Calculated properties

We ran r²SCAN on CaMgY2O8 [Cm] and found that its mean nearest-neighbour (NN) distance of calcium for a coordination number of 7 is 2.427 Å and its mean nearest-neighbour (NN) distance of magnesium for a coordination number of 7 is 2.293 Å. We ran GGA-PBEsol on Ca3LaPt2Si2 [Pm] and found that its mean nearest-neighbour (NN) distance of calcium for a coordination number of 7 is 3.128 Å and its mean nearest-neighbour (NN) distance of lanthanum for a coordination number of 7 is 3.106 Å.